First-principles data

Calculations on ZrCuAl (Imma) with r2SCAN yield an atomic volume of 16.2 Å³ per atom. With r2SCAN, we obtain for NiPdSn2 (P-3m1) an atomic volume of 18.5 Å³ per atom. Calculations on Ni(NO3)2·2H2O (P2_1/c) with r²SCAN+U+rVV10 yield an atomic volume of 9.1 Å³ per atom. Calculations on Cu4MnSe4 (R-3m) with r2SCAN yield an atomic volume of 19.4 Å³ per atom.